Substitutional Sn on the Ga site (SnGa) (14-fold site) in ScRuGa3 in Pm-3m (1 in 18) was studied in r2SCAN meta-GGA, where its cell parameter a equals 6.238 Å, its ⟨dNN⟩ (dopant site, 14-fold coordination) equals 3.111 Å and its volumetric strain based on volume per atom equals 1.053 %.

Within r2SCAN meta-GGA, LaScTi2O6 in R3 is found to have a heat of formation of -3.43 eV/atom.

Within r2SCAN meta-GGA, the (10-10) KBiS2 surface in P-3m1 (7.0 Å film) is found to have a surface energy per unit area of 0.29 J/m².

Substitutional Zr on the Ti site (ZrTi) in TiNb3 in Fm-3m (1 in 8) was studied in HSE06 hybrid DFT, where its D(E) averaged from about 0.4 eV below to about 0.4 eV above EF equals 1.339 states/eV per atom.